Calculated properties

When near-interface Fe_In in an a-HfO2/a-In2O3 stack (depth in a-In2O3 = 3.0 Å, relative to interface 1) is calculated with HISS (remark: one site in one model; a metastable level in HSE06; the glass itself may hold the carrier; includes a wider rearrangement of the stack; involves a charge at which the stack's own anions bond to each other), the transition level above valence band of amorphous In2O3 (+2/+1) is 2.64 eV.